Calculated properties

TbScTe [P4/nmm], (111) surface; GGA-PBEsol; surface energy 1.05 J/m²